We ran HSE06 on YI2Cl in C2/m and found that its calculated bandgap energy is 3.8 eV. When the (01-14) surface of Sc3ZnGa2 in P-3m1 is calculated with r2SCAN, the γ_surf is 1.4 J m⁻². When Cs2Na(CO3)F in C2 is calculated with r2SCAN, the heat of formation is -2.1 eV per atom. We ran r2SCAN on the (310) surface of Bi2(SeO3)2(SeO4) in C2/c and found that its ionization potential (IP) is 6.8 eV. We ran r²SCAN+rVV10, Reuss's bound at 300 K on K2NaInSb2 in Cmce and found that its r2SCAN Reuss-averaged bulk modulus at room temperature is 20.7 GPa. When Cs2CuMnCl6 in C2/m is calculated with r²SCANh, the maximum atomic magnetic moment μ_max is 4.45 μ_B, the magnetization is 0.16 T and the E(lowest non-FM order) − E(FM) is -3 meV per magnetic atom. We ran r²SCAN+D4 on a (010) slab of C2Te2F6 in P21/c and found that its γ_surf is 0.1 J m⁻². Experimentally, Ga2O3 (R-3c) has a band gap of 5.1 eV (α, corundum). We ran GW (G0W0 from r²SCAN) on alpha-Ga2O3 and found that its calculated bandgap energy is 5.2 eV. When the (120) surface of Ag3PSe4 in Pmn21 is calculated with r2SCAN (remark: perhaps lowered by a distortion), the γ_surf is 0.2 J m⁻². When Zr3Al2N in P4132 is calculated with r2SCAN, the shear modulus is 92 GPa and the Young's modulus of elasticity is 228 GPa. When BaMgSe2 in Cmcm is calculated with HSE06, the calculated bandgap energy is 2.8 eV. When Ti4MoCo in P3m1 is calculated with r2SCAN, the calculated bandgap energy is 0.0 eV. We ran r2SCAN on Sc5Si2Te2 in Cmce and found that its shear modulus is 48 GPa and its Young's modulus of elasticity is 119 GPa. When Na2ZnO2 in P21/c is calculated with DD-r²SCANH with spin-orbit coupling, the calculated bandgap energy is 4.7 eV. When LiCaAs in Pnma is calculated with r2SCAN, the calculated density is 3.30 g/cm3, the energy relative to the most stable decomposition products is -81 meV/atom and the cohesive energy E_c is 3.41 eV per atom. We ran r²SCAN+U on schafarzikite-type NiSb2O4 and found that its calculated density is 5.75 g/cm3 and its energy relative to the most stable decomposition products is -28 meV/atom. We ran PBEsol+DMFT at 600 K with a fixed double counting, paramagnetic on Zr5NiSb3 in P63/mcm and found that its energy gap from paramagnetic DMFT is 0.0 eV, its mass renormalisation factor within DMFT is 1.04, its DMFT-calculated electronic heat capacity coefficient per f.u. is 18.2 mJ/(mol K²), its maximum DMFT instantaneous local moment √⟨m_z²⟩ is 1.06 μ_B and its DMFT long-time local moment along one axis in the paramagnetic state, maximum over sites is 0.07 μ_B. We ran HSE06 on Ba4Mg(CN2)4F2 in I-4 and found that its calculated bandgap energy is 4.9 eV. When CuZn2AlSe4 in I-42m is calculated with AFQMC on cohesion (against r²SCAN), the change in cohesive energy on going from DFT to auxiliary-field QMC is 0.03 eV per atom. When K2MoF5 in C2/c is calculated with r²SCAN+U, the shear modulus is 14 GPa and the Young's modulus of elasticity is 38 GPa. We ran r²SCAN+rVV10 on the (110) surface of Cd4TeS3 in Pmn21 and found that its γ_surf is 0.5 J m⁻². We ran derived from r²SCAN and from AFQMC on cohesion (with the RPA's size correction) on chalcopyrite BeGeP2 and found that its AFQMC cohesive energy density is 0.2293 eV/Å³. We ran r2SCAN on a (001) slab of TaCo2Al5 in I4/mmm (non-spin-polarized) and found that its γ_surf is 2.2 J m⁻². When CaAl2O4 in P21/m is calculated with HSE06, the calculated bandgap energy is 6.4 eV.